Formula; Space group; System; Functional; Remark; Result
Zn2SnGeN4; I-4; neutral Ge vacancy, Ge-rich; DFT (r2SCAN); -; formation energy 5.86 eV
Ti5C4O(10-110) surface; R-3m, No. 166; terminated by Ti5C4O over Ti5C4O; DFT (r2SCAN); -; tensile surface stress averaged over directions 3.4 N/m
Ir2NbScSb2(010) surface; Pmn21, No. 31; terminated by ScSb over Ir; DFT (r2SCAN); -; "empty surface states below conduction bottom 0.42 eV; tensile surface stress averaged over directions 1.4 N/m"
Hf0.733Ti0.267N; Fm-3m; random alloy; DFT (r2SCAN); -; volume 11.1 Å³ per atom
BN0.875P0.125; P63/mmc; random alloy; r2SCAN+rVV10; The cell didn't keep the structure that is given, since its atoms moved up to 1.7 Å from their sites, so its values are those of a distorted form; "mixing energy 114.3 meV/atom; interaction parameter 2.090 eV per shared site; density 1.92 g/cm³; volume above Vegard's law 19.7 %"
SiB3; Imma; B vacancy, site 8h at 0 0.07 0.73; r2SCAN with HSE06 band edges; further charges may be stable; "transition level above valence band (+1/-1) 0.46 eV; transition level below conduction band (+1/-1) 1.72 eV"
Cd3ZnO4; Pmn21; (010) surface, ending in Cd2O2 over CdZnO, from the bulk band edges; hybrid DFT (HSE06); -; ionization potential 6.38 eV
Ba2HoB2O6Cl; P21/m, No. 11; Cl monovacancy, growth conditions giving the lowest defect formation energy; r2SCAN with HSE06 band edges; -; formation energy with Fermi level in mid gap -0.03 eV
In2Ir(010) surface; Fddd, No. 70; terminated by In over Ir2In2; DFT (r2SCAN); -; surface energy 1.02 J/m²
HgCuSCl(011) surface; Pmma, No. 51; terminated by Cl over HgS2, from the bulk band edges; r2SCAN+rVV10; -; electron affinity 4.29 eV
Bi2Si3O9; P63/m, No. 176; interstitial O, growth conditions giving the lowest defect formation energy; r2SCAN with HSE06 band edges; further charges may be stable; formation energy with Fermi level in mid gap 2.54 eV
Ag4K2S3; C2/m, No. 12; F substitutional on S, Wyckoff position 4i (0.35, 0, 0.46), at the chemical potential limit that most favours the defect; r2SCAN with HSE06 band edges; further charges may be stable; formation energy with Fermi level in mid gap 1.20 eV